First-principles data

Task: estimate the transition-state theory on RPBE with r2SCAN+rVV10's prefactor result for one Ir atom adsorbed on bare NiSi(010) (Pnma, b < a and b < c) (remark: the same calculation in r2SCAN+rVV10 missed its lab check on barriers; the adatom is metastable, as it's lower once it enters or rearranges the surface; probably depends on the cell's size; the thin slab distorts; the surface is metastable, as it has a lower form).
Answer: hopping rate per path in the easiest direction at 25 °C 3.3e-15 s⁻¹, hopping rate per path in the easiest direction at 100 °C 9e-10 s⁻¹, hopping rate per path in the easiest direction at 250 °C 0.0014 s⁻¹ and hopping rate per path in the easiest direction at 400 °C 3.9 s⁻¹